Computed values

Task: estimate the r2SCAN+rVV10 result for a surface Ru atom (bonded to 9 Ru, and to Se of the adsorbate; level with the adsorbate-free surface's top heavy atom) beside reacted H2Se (split into Se (on Ru) and 2 × H (on Ru)) on bare Ru(0001) surface (surface coverage 0.99 nm⁻²) (remark: other products may be lower).
Answer: shortest Ru–Ru bond 2.58 Å, longest Ru–Ru bond length 2.78 Å and distance from surface Ru to the bonded Se atom of the adsorbate 2.43 Å

Q: What does transition-state theory on ωB97M-V//r2SCAN+rVV10 give for the reaction O-H* + HfCl4 → O-HfCl3* + HCl at a full inhibitor layer of iodoethane (bound by EtI → C2H5* + I*; 1.7 per nm²) on a-HfO₂ (6.7 OH/nm²) (1.19 nm² periodic slab, gas held at 10 Pa) (remark: not checked against measurements; one patch of a glass that a learned potential made; with estimated vibrations)?
A: The Arrhenius Ea of the reaction from the adsorbed state at 250 °C is 1.30 eV, the common logarithm of the forward reaction rate coefficient (per second, from the adsorbed state) at 250 °C is 0.6, the log10 of the reverse rate constant in s⁻¹ at 250 °C is 9.0 and the log10 of the fraction of impinging molecules that react at 250 °C is -0.1.

Q: What does HSE06 on r2SCAN geometries give for an O atom (bonded to 2 In and 2 Zn; 3.16 Å from the defect) at interstitial H (charge -1; as H on metal; nearest metals Zn at 1.7 Å, In at 1.8 Å, Zn at 2.9 Å, In at 3.2 Å and Ga at 3.3 Å) in low-density a-InGaZnO₄ model with ρ = 4.75 g·cm⁻³ (remark: such values missed their lab check; a learned potential made the glass; usually not the lowest form at this charge)?
A: The ¹⁷O quadrupolar coupling constant C_Q is 1.65 MHz.

Q: What does r2SCAN+rVV10 give for a free-standing (100) film of 6 cation layers cut from rutile (P42/mnm) TiO2 (2×2 cell, with 1 × (O replaced by 2 F) on each face per 54 Å² cell) (remark: not checked against measurements; the k-mesh can miss a band edge)?
A: The ionisation energy I measured to the upper of the slab's two vacuum levels is 8.15 eV, the ionisation energy on the lower-vacuum-level side is 8.12 eV, the electron affinity (EA) at the higher-vacuum-level face is 5.54 eV, the EEA on the low-vacuum-level side of the slab is 5.51 eV and the calculated electronic band gap (counting any surface states) is 2.6 eV.

Task: estimate the transition-state theory on HSE06-D3(BJ)//r2SCAN+rVV10 result for the reaction O-H* + O-WCl4* → (O)2WCl3* + HCl (later ligand exchange; following O-H* + WCl5 → O-WCl4* + HCl; the grafted W is bonded to one O and one OH of the surface) on a-SiO₂ with 4.1 OH/nm² (surface cell area 1.45 nm²) (remark: r2SCAN+rVV10 missed its lab check on barriers; a higher saddle may lie on the way; a lower path may exist; one patch of a glass that a learned potential made; the products lie above the transition state).
Answer: log k (base 10, s⁻¹), 100 °C 4.7, log k (base 10, s⁻¹), 200 °C 6.3, log k (base 10, s⁻¹), 300 °C 7.4 and log k (base 10, s⁻¹), 400 °C 8.2

Task: estimate the PBEsol + Boltzmann transport with a constant mean free path result for triclinic CsHg (space group P1̄, no. 2) (relaxed using the r2SCAN functional, a the shortest axis and c the longest) (remark: the same calculation in r2SCAN missed its lab check; the mean Hall coefficient's sign depends on the scattering that is assumed).
Answer: orientation-averaged normal Hall coefficient at 295 K (low field, negative for n-type conduction) 1.79 ×10⁻¹⁰ m³/C

Q: What does ωB97M-V/SMD//B3LYP-D4 with no outer waters give for AlF₂(H₂O)₄⁺ (aq) (octahedral, spin multiplicity 1)?
A: The IAO-derived charge on the aluminum atom is 1.57 e, the average IAO charge per F ligand is -0.70 e, the average IAO charge per water ligand is 0.21 e and the net atomic charge of the most positive H from IAO population analysis is 0.448 e.

Q: What does r2SCAN+rVV10 give for Y adatom on a free-standing 1T-SnS₂ monolayer containing a single top-layer S vacancy (TS for passing through the sheet)?
A: The Δz from the sheet mid-plane (positive upward) is -2.77 Å, the Y Bader charge is 1.94 e, the site-projected moment of Y (Hirshfeld scheme) is 0.03 μ_B, the total spin moment M_tot is 1 μ_B, the shortest Y–S interatomic distance is 2.53 Å and the shortest Y–Sn interatomic distance is 3.13 Å.